Computed values

formula  symmetry  case  theory  remark  enthalpy of dissolution of the solute from its elemental form [eV]
lautite (AsCuS)  -  dilute Sn solute  DFT-r2SCAN  it replaces As; with a chemical potential of -0.06 eV for the replaced atom  -0.15
CaIrZn3  P4/nmm, tetragonal  dilute V solute  DFT-r2SCAN  it replaces Zn; with a chemical potential of -0.19 eV for the replaced atom  0.60